First-principles data

When germanium carbide (GeC) [P63/mmc] is calculated with MACE-MPA-0 (machine-learned potential), the ΔE relative to Cm is 716.5 meV/atom.
We ran PBE on 3C-carborundum [F-43m] and found that its ΔE relative to Cm is -724.0 meV/atom.
When Pb2ZrHfO6 [R3m] is calculated with r2SCAN (remark: doubtful: it includes the strain energy of another functional's geometry), the ΔE relative to Cm is -0.64 meV/atom.
We ran PBEsol on zinc-blende Sn0.5Ge0.5 (remark: doubtful: it includes the strain energy of another functional's geometry) and found that its ΔE relative to Cm is -53.97 meV/atom.
When zinc-blende Si0.5Ge0.5 is calculated with PBE, the ΔE relative to Cm is 10.85 meV/atom.
We ran r2SCAN on ordered Mg0.5Zn0.5O [P3m1] and found that its ΔE relative to Cm is 1.01 meV/atom.
We ran PBEsol on LiAgF2 [I-42d] and found that its ΔE relative to Cm is 18.63 meV/atom.
When ordered AlP0.5As0.5 [P-4m2] is calculated with PBE+D3(BJ) (remark: doubtful: it includes the strain energy of another functional's geometry), the ΔE relative to Cm is -0.46 meV/atom.
We ran optB88-vdW on GaAlN2 [P3m1] (remark: doubtful: it includes the strain energy of another functional's geometry) and found that its ΔE relative to Cm is 2.15 meV/atom.
When hexagonal zinc(II) sulfide (starting from the wurtzite structure) is calculated with r2SCAN, the ΔE relative to Cm is 1.37 meV/atom.
When cadmium metastannate (CdSnO3) [Pnma] is calculated with LDA, the ΔE relative to Cm is -102.1 meV/atom.